Calculated properties

F10Mg3Rb4 (I4/mmm) was studied in hybrid DFT (HSE06), where its calculated band gap equals 8.9 eV.
Within r2SCAN+rVV10, Ag3F8P (C222) is found to have a mean Bader charge (Ag) of 0.75 e, a mean Bader charge (P) of 3.99 e and a mean Bader charge (F) of -0.78 e.
Within r2SCAN+rVV10, C6H4O2N2 (P-1) is found to have an elastic constant (C44) of 9.2 GPa, an elastic constant (C55) of 11.2 GPa, an elastic constant (C66) of 5.1 GPa, an elastic constant (C14) of 2.5 GPa, an elastic constant (C15) of -4.7 GPa and an elastic constant (C16) of -0.8 GPa.
LaRhGeSi (P21/m) was studied in DFT (r2SCAN), where its formation energy equals -1.0 eV/atom.
Within DFT (r2SCAN), CsAlSi3O8 (P-1) is found to have a hole mass (at 13° from [111]) of 9.4 m_e, a hole mass (at 13° from [1−1−1]) of 18 m_e and a hole mass (at 15° from [01−1]) of 46 m_e.
Within DFT (r2SCAN), In8O8Pt (Fm-3m) is found to have a shear modulus of 48.4 GPa, a Young's modulus of 129 GPa, a Poisson ratio of 0.34, a density of 7.64 g/cm³, a hydrostatic bulk modulus of 132 GPa and a universal anisotropy index of 1.1.
Cl4HgMg (C2/m) was studied in hybrid DFT (HSE06), where its calculated band gap equals 3.7 eV.
Within DFT (r2SCAN), Al14Ru (P4_2/mnm) is found to have a resistivity times mean free path along worst axis of 15.9 ×10⁻¹⁶ Ω m².
Within DFT (r2SCAN), MnV5 (C2/m) is found to have a magnetic moment of 0.0 μB/atom.
Within DFT (r2SCAN), Ag3Cl6Rh (P2_1/c) is found to have an electrons per atom (filled shells, Ag 4d) of 9.9, a band centre from the valence band top (filled shells, Ag 4d) of -2.11 eV, an electrons per atom (filled shells, Rh 4d) of 7.6, a band centre from the valence band top (filled shells, Rh 4d) of -2.41 eV, an electrons per atom (filled shells, Cl 3p) of 5.4 and a band centre from the valence band top (filled shells, Cl 3p) of -3.27 eV.
Br4NaZr (P2/m) was studied in r2SCAN+rVV10, where its hole mass (along b) equals 0.43 m_e and its hole mass (along a) equals 28 m_e.
Within DFT (r2SCAN), Ga3Ge2IrLa3 (P-62m) is found to have a states at Fermi level with spin-orbit coupling of 0.29 per eV per atom.